Computed values

We ran hybrid DFT (HSE06) on a native Al interstitial in α-alumina (charge -2, spin 1/2, about C3 symmetry, nucleus: O with 4 Al at 1.85 to 1.94 Å, 1.89 Å from the atom with the most spin, mean of 3 alike) (remark: the state is in doubt) and found that its smallest-magnitude principal value of the ¹⁷O hyperfine tensor is -40.1 MHz, its ¹⁷O principal hyperfine coupling constant (middle by magnitude) is -40.4 MHz, its ¹⁷O principal hyperfine coupling constant (largest in magnitude) is -61.8 MHz and its core spin-polarisation contribution to A_iso(¹⁷O) is 4.94 MHz.
When Cl substituting for Si at the coincidence interface of C54 TiSi2(001) with Ti-terminated TiN(111) (substituting on the most compressed Si site, one solute atom per 1.38 nm², matched at 7:19 surface cells, rotated by 4.2°, TiN strained by -3.1% and -3.6%, with a the shortest axis and c the longest) is calculated with DFT (r2SCAN) (remark: not checked against measurements; an idealized interface, with no sites tried inside the TiN; may not be fully relaxed; the host has moments that may be an artifact; the interface was relaxed in a higher electronic state), the solute binding energy relative to a substitutional site in bulk TiSi₂, negative if bound is -0.49 eV.
We ran r2SCAN on r2SCAN+rVV10 geometries on a slab model of the tetragonal Hf₀.₅Zr₀.₅O₂ (001) surface (P42/nmc, free-standing, 6 cation layers) (indexed on a 3.6 × 3.6 × 5.2 Å cell, Hf and Zr in alternate planes, in-plane lattice relaxed, with areas as cut, bare) (remark: not checked against measurements) and found that its energy of the parent bulk crystal relative to the bulk monoclinic (P21/c) phase is 113.7 meV per cation.
We ran DFT (r2SCAN) on an O atom (bonded to 1 In, 1 Ga and 1 Zn; 2.45 Å from the defect) at interstitial H (charge +1; as a hydroxyl; nearest metals Zn at 2.6 Å, In at 2.6 Å, In at 2.6 Å, Zn at 3.0 Å and Ga at 3.0 Å) in non-crystalline In–Ga–Zn oxide with [In]:[Ga]:[Zn] = 2:1:1 (remark: such values missed their lab check; a learned potential made the glass) and found that its ¹⁷O QCC (C_Q) is 5.33 MHz and its quadrupolar asymmetry parameter η_Q is 0.69.
When an O atom (bonded to H and C; donating an H bond to O) of intact adsorbed HCOOH on Mo(110)-(2×1) with 0.5 ML of O in threefold hollow sites (at a coverage of 0.89/nm²) is calculated with r2SCAN ΔSCF on r2SCAN+rVV10 geometries (remark: at best metastable, as a reacted form is lower), the E_B(O 1s) (E_F = 0, calibrated to one experimental line) is 533.29 eV.
We ran rev-vdW-DF2//r2SCAN+rVV10 on the reaction SiHCl* → Si* + HCl(g) (elimination from an adsorbed fragment; the group's Cl leaves with one of its own H atoms) bridging the two atoms of one dimer (Ge and Ge) on otherwise H-covered Si(001)-2×1, with its top layer of Ge (2.36 nm² cell) (remark: not checked against measurements) and found that its ΔE to the non-interacting products (reaction energy) is 2.07 eV, its reaction energy to the adsorbed products, before desorption is 1.97 eV and its energy of desorption of the gaseous product is 0.10 eV.
When the H interstitial next to Ga-site Sn in IGZO [P2/m] (cation-ordered cell, M = 1 μB at charge +1, M = 0 μB at charge 0, metastable structure in charge state +1) is calculated with HISS + one-dimensional multiphonon theory with HSE06 coupling (remark: one charge is never the lowest (negative U); the pair isn't bound at some charges; one vibration describes it poorly; near or past the s-wave limit, so it only shows fast capture; such values missed their lab check badly, and real capture can be far faster), the direct NMP electron capture cross section, 300 K, charge state +1 is 9.4e-13 cm².
We ran ωB97M-V/SMD//B3LYP-D4 on Si–O bond cleavage in Si(OH)₃-OSi(OH)₃ (SiO₂ cluster model) by HF₂⁻ and NH₄⁺ in aqueous solution (with 3 extra water molecules treated explicitly, 1 mol L⁻¹ preassembled etchant, via an associative pathway) (remark: this method missed its lab check) and found that its activation free energy at 25 °C (largest rise from the reactants or any earlier minimum) is 36.7 kJ mol⁻¹ and its lg(k/s⁻¹) per bond from Eyring theory at 25 °C and c(preassociated etchant) = 1 mol/L is 6.4.
When Ge on Si's site next to Zn on Si's site in diamond cubic Si [Fd-3m] (charge -1, spin 1/2, about Cs symmetry, nucleus: Ge with 3 Si at 2.38 to 2.39 Å and 1 Zn at 2.55 Å, part of the defect and with the most spin) is calculated with PBEsol on HSE06 geometries (remark: sensitive to the k-mesh), the Voronoi atomic spin population ρ is 0.209 electrons.
We ran transition-state theory on r2SCAN+rVV10 on the reaction [C4H10O3Si]H* + Ru(EtCp)2 → [C4H10O3Si]Ru(EtCp)* + EtCpH (Ru(EtCp)2 = bis(ethylcyclopentadienyl)ruthenium) at a full inhibitor layer of butyltrihydroxysilane (bound by Si(nBu)(OH)3 → SiC4H11O3* + H*; 2.8 per nm²) on methylated a-SiO₂ representing SiOCH, with surface densities of 2.8 nm⁻² for Si-CH₃ and 1.4 nm⁻² for OH (cell footprint 1.45 nm², gas pressure set to 10 Pa) (remark: not checked against measurements; one patch of a glass that a learned potential made; the slab may have a lower form; with estimated vibrations) and found that its lg(k_des/s⁻¹) for gaseous product desorption, T = 250 °C is 5.3 and its log10 of the reactive sticking probability at 250 °C is -20.6.
When the Cu interstitial in rutile (titanium dioxide) is calculated with hybrid DFT (HSE06) (remark: a lower state may be missing; this method missed its lab check on levels), the zero-phonon line (ZPL) for electron capture at q = +3 is 2.55 eV, the reorganization energy for electron capture by the q = +3 defect is 0.98 eV, the average phonon energy ⟨ħω⟩ for electron trapping at a defect of charge +3 is 70 meV, the lower limit of the Huang-Rhys parameter for electron capture at q = +3 is 13.9, the classical energy barrier to non-radiative electron capture by the defect in charge state +3 is 0.63 eV and the PL peak position for radiative electron capture by the +3 charge state is 1.57 eV.
When the gas-phase reaction LaMeCl2 → LaCl2 + Me is calculated with ωB97M-V//PBE0-D3(BJ) (remark: not checked against measurements), the bond dissociation energy at 298 K (as an enthalpy) is 283.7 kJ mol⁻¹, the ΔG_rxn at 298 K and 1 bar is 246 kJ mol⁻¹, the ΔG_rxn at 500 K and 1 bar is 218 kJ mol⁻¹ and the ΔG_rxn at 700 K and 1 bar is 191 kJ mol⁻¹.
When the aqueous conversion of [In(NO3)3(H2O)3] (octahedral, singlet, ligand bound by 3 O) to [In(NO3)3(H2O)2] (pentagonal bipyramidal, singlet, ligand bound by 5 O) (balanced by liquid water; ligand, in any protonation state: nitrate) is calculated with LC-ωPBE-D3(BJ)/SMD//B3LYP-D4 with no outer waters (remark: not checked against measurements), the standard Gibbs energy change at 25 °C is -3.3 kJ mol⁻¹.
We ran scalar-relativistic ωB97M-V on an isolated pair of neutral Sc and Ga atoms (lowest electronic state found, relative to the separate atoms) (remark: not checked against measurements) and found that its interaction potential at an internuclear distance of 1.8 Å is 3.888 eV, its interaction potential at an internuclear distance of 2 Å is 1.521 eV, its interaction potential at an internuclear distance of 2.2 Å is 0.204 eV and its interaction potential at an internuclear distance of 2.4 Å is -0.467 eV.
We ran r2SCAN+rVV10 on Pca2₁ HfO₂ with 6.25% Ti on the cation sites (lattice-matched to the polar phase's (111) plane under +3% biaxial strain, own minimum-energy orientation, cation disorder from a single Hf₃₀Ti₂O₆₄ SQS) (remark: not checked against measurements) and found that its shortest edge length of the pseudo-cubic unit cell is 5.060 angstrom, its intermediate pseudocubic lattice constant is 5.072 angstrom and its largest pseudocubic lattice parameter is 5.317 angstrom.
When a surface Si atom (bonded to 3 N, and to O of the adsorbate; 2.4 Å below the adsorbate-free surface's top heavy atom) beside reacted CO2 (turned into CH2NO2 (with NH2 from the slab, on Si)) on a-Si₃N₄ with 4.3 NH₂ sites and 4.3 NH sites per nm² of surface (at a coverage of 0.86/nm²) is calculated with r2SCAN ΔSCF on r2SCAN+rVV10 geometries (remark: its lab check passed, but had no case like this; one small patch, and a learned potential made the glass; the surface is metastable, as it has a lower form; other products may be lower), the Si 2p3/2 core-level binding energy (CLBE, from the surface's pre-adsorption vacuum level, aligned to one measured peak) is 105.59 eV, the E_B(Si 2p3/2) − E_B(substrate Si 2p3/2) is 0.35 eV, the initial-state Si 2p3/2 chemical shift referenced to the substrate signal is 0.12 eV and the final-state component of the Si 2p3/2 CLS (referenced to the substrate line) is 0.23 eV.